DFT results

At the GFN1-xTB (tight binding) level, Al5PAs4 (I-4) shows an elastic constant C44 of 40.89 GPa, a Poisson's ratio (Hill average) of 0.307, a Vickers hardness (empirical estimate) of 4.549 GPa, a longitudinal speed of sound in a polycrystal of 5.494 km/s, a transverse speed of sound in a polycrystal of 2.899 km/s and an elastic Debye temperature of 346.6 K.

According to PET-OMat-S (machine-learned potential), HgCdZn2Te4 (P-4m2) has an elastic constant C44 of 24.23 GPa, a Poisson's ratio (Hill average) of 0.304, a longitudinal speed of sound in a polycrystal of 3.170 km/s, a transverse speed of sound in a polycrystal of 1.681 km/s and an elastic Debye temperature of 174.5 K.

At the SevenNet-l3i5 (machine-learned potential) level, YTiPO (P4/nmm) shows an elastic constant C44 of 26.60 GPa, a Poisson's ratio (Hill average) of 0.330, a longitudinal speed of sound in a polycrystal of 5.584 km/s, a transverse speed of sound in a polycrystal of 2.814 km/s and an elastic Debye temperature of 362.7 K.

According to MACE-MPA-0 (machine-learned potential), Cr3MnSn2 (P4mm) has an elastic constant C44 of 65.95 GPa, a Poisson's ratio (Hill average) of 0.235, a longitudinal speed of sound in a polycrystal of 4.070 km/s, a transverse speed of sound in a polycrystal of 2.396 km/s and an elastic Debye temperature of 321.5 K.

At the PET-OMat-S (machine-learned potential) level, intermetallic La2RuPd (P4/mmm) shows an elastic constant C44 of 11.46 GPa, a Poisson's ratio (Hill average) of 0.392, a longitudinal speed of sound in a polycrystal of 3.466 km/s, a transverse speed of sound in a polycrystal of 1.461 km/s and an elastic Debye temperature of 171.1 K.

At the PET-MAD-S 1.6 (machine-learned potential) level, potassium aluminum silicide (KAlSi) (P-6m2) shows an elastic constant C44 of 15.95 GPa, a Poisson's ratio (Hill average) of 0.209, a longitudinal speed of sound in a polycrystal of 6.318 km/s, a transverse speed of sound in a polycrystal of 3.832 km/s and an elastic Debye temperature of 415.5 K.

At the DFT-PBEsol level, intermetallic ZrTiMn4 (F-43m) shows an elastic constant C44 of 59.95 GPa, a largest spin moment on one atom of 0.697 μB, a Poisson's ratio (Hill average) of 0.380, a longitudinal speed of sound in a polycrystal of 6.112 km/s, a transverse speed of sound in a polycrystal of 2.693 km/s and an elastic Debye temperature of 384.2 K.

According to PET-OMAD-S (machine-learned potential), magnesium zinc sulfide (MgZn2S3) (P3m1) has an elastic constant C44 of 20.52 GPa, a Poisson's ratio (Hill average) of 0.331, a longitudinal speed of sound in a polycrystal of 5.464 km/s, a transverse speed of sound in a polycrystal of 2.748 km/s and an elastic Debye temperature of 336.5 K.

According to PET-MAD-S 1.6 (machine-learned potential), intermetallic Nb2W3Mo4 (P-3m1) has an elastic constant C44 of 101.9 GPa, a Poisson's ratio (Hill average) of 0.279, a longitudinal speed of sound in a polycrystal of 5.002 km/s, a transverse speed of sound in a polycrystal of 2.772 km/s and an elastic Debye temperature of 362.9 K.

According to MACE-MPA-0 (machine-learned potential), lanthanum ruthenium gallium antimonide (La2RuGaSb) (P4/mmm) has an elastic constant C44 of 19.37 GPa, a Poisson's ratio (Hill average) of 0.298, a longitudinal speed of sound in a polycrystal of 3.915 km/s, a transverse speed of sound in a polycrystal of 2.100 km/s and an elastic Debye temperature of 227.8 K.

According to DFT (LDA), scandium telluride (Sc2Te3) (R-3c) has an elastic constant C44 of 36.07 GPa, a Poisson's ratio (Hill average) of 0.296, a longitudinal speed of sound in a polycrystal of 4.030 km/s, a transverse speed of sound in a polycrystal of 2.171 km/s and an elastic Debye temperature of 237.4 K.

At the MACE-MPA-0 (machine-learned potential) level, titanium rhodium phosphide (TiRhP) (P-62m) shows an elastic constant C44 of 79.89 GPa, a Poisson's ratio (Hill average) of 0.315, a longitudinal speed of sound in a polycrystal of 6.122 km/s, a transverse speed of sound in a polycrystal of 3.181 km/s and an elastic Debye temperature of 441.9 K.

At the PET-MAD-S 1.6+D3(BJ) (machine-learned potential) level, LuHAt2 (P6_3/mmc) shows an elastic constant C44 of 10.12 GPa and a Poisson's ratio (Hill average) of 0.249.

At the MACE-MPA-0 (machine-learned potential) level, intermetallic Hf2RhAg3 (P4mm) shows an elastic constant C44 of 55.93 GPa and a Poisson's ratio (Hill average) of 0.382.

At the PET-OMAD-S+D3(BJ) (machine-learned potential) level, beryllium mercury zinc sulfide (BeHgZn2S4) (R3m) shows an elastic constant C44 of 25.66 GPa, a Poisson's ratio (Hill average) of 0.334, a longitudinal speed of sound in a polycrystal of 4.734 km/s, a transverse speed of sound in a polycrystal of 2.364 km/s and an elastic Debye temperature of 297.7 K.

At the MACE-MPA-0 (machine-learned potential) level, lead tin selenide (PbSn4Se5) (R-3m) shows an elastic constant C44 of 33.58 GPa, a Poisson's ratio (Hill average) of 0.311, a longitudinal speed of sound in a polycrystal of 3.400 km/s, a transverse speed of sound in a polycrystal of 1.780 km/s and an elastic Debye temperature of 194.9 K.

According to PET-OMat-S (machine-learned potential), iridium silicide (Ir2Si3) (P6_3/mmc) has an elastic constant C44 of 82.06 GPa and a Poisson's ratio (Hill average) of 0.362.

According to PET-OMat-S (machine-learned potential), Au3AsTe4 (I-42m) has an elastic constant C44 of 14.82 GPa, a Poisson's ratio (Hill average) of 0.389, a longitudinal speed of sound in a polycrystal of 2.896 km/s, a transverse speed of sound in a polycrystal of 1.234 km/s and an elastic Debye temperature of 131.3 K.

According to MACE-MPA-0 (machine-learned potential), InHf4B2P (P-6m2) has an elastic constant C44 of 85.15 GPa, a Poisson's ratio (Hill average) of 0.262, a longitudinal speed of sound in a polycrystal of 4.587 km/s, a transverse speed of sound in a polycrystal of 2.606 km/s and an elastic Debye temperature of 331.2 K.

According to PET-OMat-S+D3(BJ) (machine-learned potential), In2Mg2S2Se3 (P-3m1) has an elastic constant C44 of 9.14 GPa and a Poisson's ratio (Hill average) of 0.311.

At the PET-OMAD-S (machine-learned potential) level, NaBiSe2 (R3m) shows an elastic constant C44 of 9.30 GPa, a Poisson's ratio (Hill average) of 0.309, a longitudinal speed of sound in a polycrystal of 2.999 km/s, a transverse speed of sound in a polycrystal of 1.576 km/s and an elastic Debye temperature of 175.0 K.

According to DFT-PBEsol, TiTlAuAg2Se4 (P-42m) has an elastic constant C44 of 2.83 GPa.

At the PET-OMat-S (machine-learned potential) level, intermetallic CaPd2Sn (R-3m) shows an elastic constant C44 of 20.56 GPa, a Poisson's ratio (Hill average) of 0.270, a longitudinal speed of sound in a polycrystal of 3.678 km/s, a transverse speed of sound in a polycrystal of 2.066 km/s and an elastic Debye temperature of 246.0 K.

At the PET-OMat-S (machine-learned potential) level, ZrPt2O6 (P-31m) shows an elastic constant C44 of 119.8 GPa, a Poisson's ratio (Hill average) of 0.312, a longitudinal speed of sound in a polycrystal of 5.858 km/s, a transverse speed of sound in a polycrystal of 3.062 km/s and an elastic Debye temperature of 447.8 K.